Simulation summary

r²SCAN+SOC gives neutral Se on the Sn site in LaSnSe (I4/mmm) (supercell size: 30 atoms) a DOS near E$_F$ (about ±0.4 eV) of 0.403 states/eV per atom. r2SCAN gives a Sn substitutional on In in Pd$_8$In$_2$Bi (Cmmm) (1/6 substitution) a DOS near E$_F$ (about ±0.4 eV) of 0.354 states/eV per atom. PBEsol gives a Mg substitutional on Al in Pt$_3$Al (I4/mcm) (12.5% Mg doping) a DOS near E$_F$ (about ±0.4 eV) of 0.583 states/eV per atom. PBEsol+U predicts that Sn substituting for Ni in NiAl2O4 (I41/amd) (1 in 4) has a DOS near E$_F$ (about ±0.4 eV) of 0.207 states/eV per atom, a spin polarization near the Fermi level of -69.34 %, a total spin moment m$_s$ of the cell of 4.462 Bohr magnetons and a maximum site-projected spin moment of 1.618 Bohr magnetons. BEEF-vdW predicts that Li substituting for Cu in γ-TiCu (P4/nmm) (1 in 16) has a DOS near E$_F$ (about ±0.4 eV) of 0.612 states/eV per atom. r²SCAN+SOC predicts that Ta substituting for Mo in W6Mo (Fmmm) (14.3% Ta) has a DOS near E$_F$ (about ±0.4 eV) of 0.401 states/eV per atom. HSE06 gives a Hf substitutional on Zr (14-fold site) in ZrCoSi$_2$ (Immm) (1/8 substitution) a DOS near E$_F$ (about ±0.4 eV) of 0.259 states/eV per atom. OFR2 gives a Cs substitutional on Ba (next to 6 Ba, 3 Pt and 4 Si) in Ba$_2$PtSi (Amm2) (1/16 substitution) a DOS near E$_F$ (about ±0.4 eV) of 0.605 states/eV per atom. PBEsol predicts that a Co substitutional on Sn in NiAs-type IrSn (8.33% Co doping) has a DOS near E$_F$ (about ±0.4 eV) of 0.590 states/eV per atom, a spin polarization near the Fermi level of -18.17 %, a total spin moment m$_s$ of the cell of 2.834 Bohr magnetons and a maximum site-projected spin moment of 2.067 Bohr magnetons. TM gives Ti substituting for Nb in cubic perovskite BaNbO3 (Pm-3m) (12.5% Ti) a DOS near E$_F$ (about ±0.4 eV) of 0.274 states/eV per atom. HSE06+D3(BJ) predicts that a C substitutional on Si in 1T-silicon ditelluride (P$\bar{3}$m1) (1/9 substitution) has a DOS near E$_F$ (about ±0.4 eV) of 0.306 states/eV per atom. HSE12s predicts that a neutral vacant Al site (next to 8 Al and 4 Mo) in Mo$_2$RuAl$_5$ (P4/mmm) (supercell size: 32 atoms) has a DOS near E$_F$ (about ±0.4 eV) of 0.491 states/eV per atom. PBEsol gives the neutral H interstitial in rutile-type iridium dioxide (supercell size: 24 atoms) a DOS near E$_F$ (about ±0.4 eV) of 0.439 states/eV per atom. HSE06+D3(BJ) predicts that niobium(IV) telluride (P$\bar{6}$m2) has a DOS near E$_F$ (about ±0.4 eV) of 0.659 states/eV per atom. BEEF-vdW predicts that Nb$_2$Co$_5$Ir (I4/mmm) has a DOS near E$_F$ (about ±0.4 eV) of 1.031 states/eV per atom and an energy of mixing ΔE$_{mix}$ (reference states: NbIr$_3$ and NbCo$_3$, both in space group Pm$\bar{3}$m) of 10.80 meV per atom. HSE06 predicts that a Nb substitutional on vanadium in Ba$_2$VS$_4$ (P2$_1$/m) (1/4 substitution) has a DOS near E$_F$ (about ±0.4 eV) of 0.002 states/eV per atom, a total spin moment m$_s$ of the cell of 4 Bohr magnetons and a maximum site-projected spin moment of 1.712 Bohr magnetons. r²SCAN+rVV10 predicts that Sr2MgAu4Si3 (P-4m2) has a DOS near E$_F$ (about ±0.4 eV) of 0.363 states/eV per atom. r²SCAN+D3(BJ)-ATM predicts that Ti3Pd5 (Ibam) has a DOS near E$_F$ (about ±0.4 eV) of 0.705 states/eV per atom. r2SCAN gives C substituting for N in LiUN2 (I41/amd) (1 in 16) a DOS near E$_F$ (about ±0.4 eV) of 0.304 states/eV per atom, a spin polarization near the Fermi level of 97.54 %, a total spin moment m$_s$ of the cell of 7 Bohr magnetons and a maximum site-projected spin moment of 1.050 Bohr magnetons. AM05 gives an Al substitutional on As in Ti$_2$CAs (P6$_3$/mmc) (25% Al doping) a DOS near E$_F$ (about ±0.4 eV) of 0.501 states/eV per atom. HISS predicts that a neutral vacant Sb site in Y$_8$SnSb$_3$Te$_4$ (R$\bar{3}$m) (supercell size: 32 atoms) has a DOS near E$_F$ (about ±0.4 eV) of 0.338 states/eV per atom. BLYP predicts that Au5Ag4In3 (Cm) (remark: doubtful) has a DOS near E$_F$ (about ±0.4 eV) of 0.263 states/eV per atom. HSE06 predicts that the neutral H interstitial in W$_2$Rh$_3$Co$_3$ (P$\bar{6}$m2) (supercell size: 24 atoms) has a DOS near E$_F$ (about ±0.4 eV) of 0.317 states/eV per atom, a spin polarization near the Fermi level of 9.81 %, a total spin moment m$_s$ of the cell of 13.25 Bohr magnetons and a maximum site-projected spin moment of 1.847 Bohr magnetons. HSE06 gives a Si substitutional on Ge in Mg$_2$AgGeTe$_4$ (I$\bar{4}$2m) (1/5 substitution) a DOS near E$_F$ (about ±0.4 eV) of 0.238 states/eV per atom. vdW-DF3-opt2 gives Zn substituting for Ag in Au6Ag (P4/mmm) (1 in 4) a DOS near E$_F$ (about ±0.4 eV) of 0.262 states/eV per atom. r²SCAN+SOC predicts that Ca$_2$Rh$_3$Zn (R$\bar{3}$m) has a DOS near E$_F$ (about ±0.4 eV) of 0.787 states/eV per atom. BEEF-vdW predicts that neutral Ir on the Sc site in Y$_3$ScIr$_4$ (P4/mmm) (supercell size: 32 atoms) has a DOS near E$_F$ (about ±0.4 eV) of 0.557 states/eV per atom. HSE06 predicts that Ag substituting for Ru in Sc4Ru2PdGa (R-3m) (1 in 8) has a DOS near E$_F$ (about ±0.4 eV) of 0.385 states/eV per atom. r²SCAN+rVV10 gives a Hg substitutional on Al (3-fold site) in IrAl$_3$ (P6$_3$/mmc) (16.7% Hg doping) a DOS near E$_F$ (about ±0.4 eV) of 0.165 states/eV per atom. PBEsol gives a Ni substitutional on Rh in CrFe$_4$Rh (F$\bar{4}$3m) (1/4 substitution) (remark: doubtful) a DOS near E$_F$ (about ±0.4 eV) of 0.941 states/eV per atom, a spin polarization near the Fermi level of 3.44 %, a total spin moment m$_s$ of the cell of 21.99 Bohr magnetons and a maximum site-projected spin moment of 2.135 Bohr magnetons. HSE06 predicts that a Na substitutional on Sr in Sr$_2$Ag$_4$GaSn$_3$ (C222) (1/6 substitution) has a DOS near E$_F$ (about ±0.4 eV) of 0.421 states/eV per atom. r2SCAN predicts that Co substituting for Ru (site 4 of 5) in Ru4Ir (P-6m2) (12.5% Co) has a DOS near E$_F$ (about ±0.4 eV) of 0.860 states/eV per atom, a spin polarization near the Fermi level of -1.88 %, a total spin moment m$_s$ of the cell of 1.659 Bohr magnetons and a maximum site-projected spin moment of 1.759 Bohr magnetons.